Calculations on the (100) surface of MgZrTiO5 (C2/m) (10.0 Å film) with rMS-RPBEl yield a surface energy of 1.13 J/m2.
With r2SCAN+SOC, we obtain for Nb<sub>5</sub>W<sub>4</sub> (110) (I4/mmm, #139) (film 13.7 angstroms in thickness) (remark: doubtful: it includes the strain energy of another functional's geometry) a surface energy of 2.69 J/m2.
With DFT (r2SCAN), we obtain for Hf<sub>2</sub>TiVN<sub>4</sub> (11-20) (R-3m, #166) (film 4.6 angstroms in thickness) a surface energy of 2.91 J/m2.
Calculations on ZnIn<sub>2</sub>SnSb<sub>4</sub> (100) (I-42m, #121) (film 12.8 angstroms in thickness) with DFT (LDA) (remark: doubtful: it includes the strain energy of another functional's geometry) yield a surface energy of 0.81 J/m2.